Calculated properties

[PBE+D3(BJ)] Zr₂SnPtS₈ (C2/m, #12), isolated sheet, layer count 1: effective mass of electrons = 0.42 mₑ
[PET-MAD-S 1.6 (machine-learned potential)] GaBNSb (11-20) surface (P3m1, #156), 6.9 Å slab: surface energy σ = 0.2 J m-2
[SCAN] rock-salt lead(II) selenide (001) surface (Fm-3m, #225), 18.5 Å slab: computed minimum direct energy gap = 1.044 eV; vs measured: bulk PbSe (rocksalt, Fm-3m): smallest direct gap 0.29 eV (300 K)
[RPBE] VZrTiN₃ (P3m1, #156), phosphorus substitutional on nitrogen (P_N) (next to 3 Ti and 3 V), 1 of 12 replaced: electronic DOS in a window of about ±0.4 eV centered on the Fermi energy = 0.467 states/eV per atom